Computed values

Q: What does r2SCAN meta-GGA give for Cu3NaO2 (P-3m1)?
A: The hole mass (harmonic mean over directions) is 0.871 m_e.

Q: What does r2SCAN meta-GGA give for AgAlScZn (F-43m)?
A: The energy of formation is -0.35 eV per atom.

Q: What does rev-vdW-DF2 give for AlIrZr (P6_3/mmc)?
A: The volume is 17.4 Å³ per atom.

Task: estimate the HSE06 hybrid DFT result for Ag2Ca2La2S5Se (Cm).
Answer: theoretical smallest direct gap 1.771 eV

Q: What does SevenNet-l3i5 (machine-learned potential) give for Br2ClF4IRb4 (Amm2)?
A: The volume is 29.2 Å³ per atom.

Q: What does r2SCAN meta-GGA give for BCRh6Y2 (Fm-3m)?
A: The Poisson's ratio (Hill average) is 0.319, the longitudinal speed of sound in a polycrystal is 5.792 km/s, the transverse speed of sound in a polycrystal is 2.986 km/s and the elastic Debye temperature is 408.9 K.

Q: What does HISS give for AgCuZnSnTe4 (I-4) (on the lattice of AgCuZnGeTe4)?
A: The theoretical band gap is 0.74 eV.

Task: estimate the r2SCAN meta-GGA result for NbNiSi (Imma).
Answer: resistivity at 300 K 25.8 μΩ cm

Task: estimate the r2SCAN meta-GGA result for Hf2CSn MAX phase (P63/mmc).
Answer: lowest optical phonon at the zone centre (negative if imaginary) 53.29 cm⁻¹

Q: What does DFT (PBEsol) give for Ge2SSe3 (C2)?
A: The transverse speed of sound in a polycrystal is 1.641 km/s and the elastic Debye temperature is 182.7 K.

Task: estimate the revM11 result for SrCaSSe (R3m).
Answer: theoretical smallest direct gap 8.827 eV

Task: estimate the DFT-LDA result for Heusler Co2FeSi.
Answer: volume 10.3 Å³ per atom

Q: What does rVV10 give for zinc tungstate (I4_1/a)?
A: The lowest optical phonon at the zone centre (negative if imaginary) is -71.41 cm⁻¹.

Task: estimate the DFT (PBEsol) result for Ba4O5Sr (I4/m).
Answer: lowest optical phonon at the zone centre (negative if imaginary) 52.56 cm⁻¹, mean electronic relative permittivity 4.226, long-wavelength refractive index (mean over directions) 2.056 and birefringence (extraordinary less ordinary index) 0.004

Q: What does HISS give for indium niobate (Cmcm)?
A: The theoretical smallest direct gap is 6.185 eV.

Q: What does r2SCAN meta-GGA give for ZnTe (F-43m) (-1.5% biaxial strain in the (001) plane)?
A: The lowest optical phonon at the zone centre (negative if imaginary) is 179.8 cm⁻¹, the lattice thermal conductivity across the c axis at 300 K is 20.65 W/(m K) and the lattice thermal conductivity along the c axis at 300 K is 21.06 W/(m K).
Measurements on unstrained ZnTe (cubic, F-43m) find a thermal conductivity of 0.18 W/(cm K) (300 K).